Crystal & Space group & Case & Functional & Result \\
\hline
Nb$_{2}$Cr$_{3}$Al & R$\bar{3}$m, no. 166 & neutral antisite aluminum on the niobium sublattice (Al$_\text{Nb}$), supercell of 24 atoms & TM & density of states within about 0.4 eV of the Fermi level 0.766 states/eV per atom \\
LaIr$_{3}$Ni$_{2}$ & P6/mmm, no. 191 & cobalt replacing nickel (Co$_\text{Ni}$), 1 of 12 replaced & r2SCAN+rVV10 & substitution energy 0.54 eV \\